Computed values

zircon gadolinium vanadate
functional: r2SCAN (on a learned potential's structures, which DFT didn't relax again where its forces were small, with any size correction from that potential's own relaxations)
interstitial H migration barrier along the lowest-energy path: 0.378 eV

γ-calcium orthogermanate
functional: r2SCAN+U (on a learned potential's structures, which DFT didn't relax again where its forces were small, with any size correction from that potential's own relaxations)
interstitial H migration barrier along the lowest-energy path: 0.417 eV